Ru self-diffusion along the coincidence interface of Ru(0001) with N-terminated TiN(111), 16:13 supercell match, relative rotation 13.9°, with the strain (0.3% and 0.3%) applied to TiN
functional: r2SCAN meta-GGA
remark: this method missed its lab check; an idealized interface
V_Ru migration barrier along [2-1-10]: 2.14 eV
V_Ru migration barrier along [01-10]: 2.14 eV
E_m^SIA along [2-1-10] for Ru: 1.47 eV
E_m^SIA along [01-10] for Ru: 1.47 eV

Ru self-diffusion along the (10-13)[1-210] symmetric tilt grain boundary in hcp Ru
functional: DFT (PBEsol)
remark: the same calculation in r2SCAN missed its lab check
V_Ru migration barrier along [1-210]: 0.98 eV
V_Ru migration barrier along [30-3-2]: 2.76 eV
E_m^SIA along [1-210] for Ru: 0.97 eV
E_m^SIA along [30-3-2] for Ru: 3.49 eV